Simulation summary

When a free-standing Hf₀.₅Zr₀.₅O₂ slab (parent phase: tetragonal P42/nmc, orientation: (100), cation layers: 12) (clean slab, Hf and Zr on alternating planes, indexed to a 3.6 × 3.6 × 5.2 Å bulk cell) is calculated with one-shot HSE06 on r²SCAN+rVV10 orbitals and geometries (remark: not checked against measurements; it may have no barrier to the lower form; only metastable), the surface energy per unit area (mean of both faces) is 1.40 J/m2 and the ΔE vs. bulk monoclinic (P21/c) is 395.6 meV per cation.
We ran PBEsol on r²SCAN+rVV10 geometries on a free-standing ZrO₂ slab (parent phase: polar orthorhombic Pca21, orientation: (010), cation layers: 8) (bulk polarization along c, pristine surfaces) (remark: not checked against measurements) and found that its surface energy per unit area (mean of both faces) is 1.71 J/m2, its ΔE vs. bulk monoclinic (P21/c) is 409.9 meV per cation, its bulk energy difference ΔE, parent phase minus monoclinic (P21/c) phase is 52.3 meV per cation and its absolute vacuum-level difference between the two surfaces is 0.00 eV.
We ran one-shot HSE06 on r²SCAN+rVV10 orbitals and geometries on a free-standing (111) film of 5 cation layers cut from monoclinic (P21/c) HfO2 (with 2 H2O taken up on each face per 49 Å² cell) (remark: the same calculation in r2SCAN+rVV10 missed its lab check) and found that its surface energy per unit area (mean of both faces, relative to the crystal and free H2O at 0 K) is 0.37 J/m2 and its ΔE_ads per H₂O vs. the bare slab (exothermic if negative) is -1.484 eV.